DFT results

1. Cu3Os4O12 (C2/m, monoclinic): r2SCAN+U shear modulus μ 21 GPa, E 59 GPa
2. RuCuZn2 (I4/mmm, tetragonal): DFT (r2SCAN) shear modulus μ 62 GPa, E 166 GPa
3. HfMoFe5Al3 (C2/m, monoclinic): DFT (r2SCAN) shear modulus μ 68 GPa, E 174 GPa
4. Zr3Nb2Sn2Si (Cmcm, orthorhombic): DFT (r2SCAN) shear modulus μ 69 GPa, E 176 GPa
5. LiGeSe (P-3m1): r2SCAN+rVV10 shear modulus μ 18 GPa, E 46 GPa
6. ZrAuAl (F-43m, cubic): DFT (r2SCAN) shear modulus μ 60 GPa, E 156 GPa
7. Co4Sn (R-3m, rhombohedral): DFT (r2SCAN) shear modulus μ 63 GPa, E 166 GPa
8. Fe3GaO6 (Cm, monoclinic): r2SCAN+U shear modulus μ 66 GPa, E 176 GPa